DFT results

| formula | space group | case | theory | remark | result |
|---|---|---|---|---|---|
| a free-standing (010) film of 6 cation layers cut from polar orthorhombic (Pca21) Hf0.5Zr0.5O2 | - | polar axis c, Hf and Zr in alternate planes, 2×1 cell, bare, doped with 2 La for Hf and 1 O vacancy per 53 Å² cell, dopants in the outermost cation layer | r²SCAN on r²SCAN+rVV10 geometries | not checked against measurements; includes a lasting rearrangement of the host | solution energy E<sub>sol</sub> of La from hexagonal La<sub>2</sub>O<sub>3</sub>, with release of monoclinic HfO<sub>2</sub> -0.612 eV per La; change in the vacuum level difference across the slab relative to the undoped slab (surface closer to the dopants minus surface farther away) -2.22 eV |
| interstitial Mn in amorphous HfO<sub>2</sub> | - | q = +4, E<sub>F</sub> = E<sub>g</sub>/2 above the VBM, average of the lowest-energy sites of all cells | DFT (r2SCAN) | not checked against measurements; a learned potential made the glass; the glass settled further in some cells | solution energy relative to bulk Mn 1.46 eV; solution energy referenced to the isolated Mn atom -1.76 eV |
| near-interface O vacancy in a-SiO<sub>2</sub>/β-Ga<sub>2</sub>O<sub>3</sub>(-201) | - | 5.1 Å into the amorphous SiO2 from interface 1, total charge 0, reaction: Si-Si + a free H atom → Si• + H-Si, or a bridge of H | RPBE | one path at one site in one model; the start is hardly a minimum; not checked against measurements | relative energy of the initial state, neutral site plus free H atom as reference 0.34 eV |
| TiSi<sub>2</sub> | Cmcm | gallium incorporated on the titanium sublattice, chemical potentials bounded by the elemental phases or spontaneous vacancy formation, competing compounds not considered | PBEsol on r²SCAN geometries | not checked against measurements | solution energy of Ga under Ti-rich conditions, relative to bulk Ga 4.56 eV; solution energy of Ga under Si-rich conditions, relative to bulk Ga 2.54 eV |
| α-cristobalite SiO2(101) with 4.9 single silanols per nm² | - | band of the C-H stretch of CH bonded to two C and Ru (5 modes per cell) at the reacting site before the step O-Ru(C5H5)* + H2O → O-Ru(OH)* + CpH (earlier: RuCp2 binds at O-H and loses Cp as CpH), 1.6 nm² cell | r²SCAN+rVV10 | not checked against measurements | per-cell infrared absorption intensity for light polarized normal to the surface 2.8 km/mol |
| a single S adatom on bare WC(0001), ending in W | - | - | r²SCAN+rVV10 | - | nearest-neighbor W distance at the lowest-energy site 2.42 Å; Δz from the clean surface's topmost atom, at the most stable binding site 1.72 Å; Bader partial charge at the energetically preferred site -0.89 e; abs(μ<sub>spin</sub>) on the adatom (Hirshfeld, lowest site) 0.00 Bohr magnetons |
| zinc-blende GaP | F-43m | nitrogen incorporated on the phosphorus sublattice next to cadmium incorporated on the gallium sublattice, charge -1, C3v symmetry, local vibrational mode: the 2nd highest of 2 | DFT (r2SCAN) | - | harmonic wavenumber 441 cm⁻¹; vibrational wavenumber in the harmonic approximation using a cell with 64 sites and a single k point 450 cm⁻¹; harmonic vibrational frequency with the defect's ¹⁴N replaced by ¹⁵N 429 cm⁻¹ |
| amorphous ternary oxide containing gallium and zinc in a mole ratio of 1 to 5 | - | O atom (bonded to 1 Ga and 3 Zn at 1.84 to 2.07 Å), quenched, defect-free, sample ID 4 | DFT (r2SCAN) | such values missed their lab check; a learned potential made the glass | ¹⁷O quadrupole coupling C_Q (eQV_zz/h) 2.99 MHz; EFG tensor asymmetry 0.71 |
| elementary step AlCl₃* → AlCl₂* + Cl* on the Al/Sc-terminated Al₃Sc(111) surface precovered by 2.5 acac nm⁻² | - | 2.03 nm² cell, acac: acetylacetonate | r²SCAN+rVV10//rev-vdW-DF2 | the same calculation in rev-vdW-DF2 missed its lab check on clean surfaces' barriers; the barrier may be too high, as the path starts above the reactants' lowest state | apparent activation barrier, referenced to the gas-phase reactant -1.09 eV |
| amorphous Ga-Zn oxide (Ga:Zn = 5:1) | - | O atom (bonded to 2 Ga and 1 Zn; 2.88 Å from the defect) at an O vacancy (charge 0; the missing O was bonded to 3 Ga; nearest metals Ga at 1.5 Å, Ga at 1.6 Å, Ga at 2.1 Å, Ga at 3.6 Å and Ga at 3.7 Å) | DFT (r2SCAN) | not checked against measurements; a learned potential made the glass; with the core hole its sign may differ | O 1s BE shift (initial state only) vs. mean O BE of the defect-free film -0.04 eV; defect-induced initial-state shift in the O 1s binding energy of the same atom -0.27 eV |
| amorphous HfO2 with 6.7 OH per nm² | - | surface O atom (bonded to 2 H and Hf; donating an H bond to Cl, donating an H bond to O; 0.1 Å below the adsorbate-free surface's top heavy atom) beside intact adsorbed SiCl2, coverage 0.84 per nm² | r²SCAN on r²SCAN+rVV10 geometries | one small patch, and a learned potential made the glass; a bond of the surface opens | Bader charge on O in the ground state -1.34 e; atoms-in-molecules (AIM) charge on O with the core vacancy present and its charge counted -0.87 e |
| rutile SnO<sub>2</sub> | - | oxygen vacancy next to zinc incorporated on the tin sublattice, charge +1, spin 1/2, about Cs symmetry, nucleus: Sn with 6 O at 2.06 to 2.08 Å, 4.82 Å from the atom with the most spin, mean of 2 alike | r²SCAN on HSE06 geometries | - | local spin population from Voronoi analysis 0.000 electrons |